Simulation summary

According to vdW-DF, layered Li$_{2}$MnO$_{3}$ (No. 12) (-3% biaxial strain in the (001) plane) has a net magnetic moment μ of 0.0 Bohr magnetons per atom.

At the revPBE level, monoclinic Mn$_{2}$IrPd (No. 12) shows a net magnetic moment μ of 0.0 Bohr magnetons per atom.

At the DFT-PBE level, CaMnBi2 (P4/nmm) (+4.5% shear strain between [110] and [001]) (remark: not the ground state) shows a net magnetic moment μ of 0.9 Bohr magnetons per atom.

According to DFT-PBE, tetragonal Fe$_{2}$Co$_{3}$Ni$_{3}$ (No. 115) (-0.8% biaxial strain in the (001) plane) has a net magnetic moment μ of 1.5 Bohr magnetons per atom.

At the DFT-PBE level, orthorhombic BaHgFeAs$_{2}$ (No. 22) shows a net magnetic moment μ of 0.0 Bohr magnetons per atom.

At the DFT-r2SCAN level, B2 MnNi (Pm-3m) (on the lattice of MnZn) shows a net magnetic moment μ of 2.5 Bohr magnetons per atom.

At the DFT-r2SCAN level, TiNiAl2 (I4/mmm) (+4.5% uniaxial strain along [001]) shows a net magnetic moment μ of 0.5 Bohr magnetons per atom.

According to DFT-PBEsol, trigonal Fe$_{3}$Co$_{2}$Pt (No. 164) has a net magnetic moment μ of 2.1 Bohr magnetons per atom.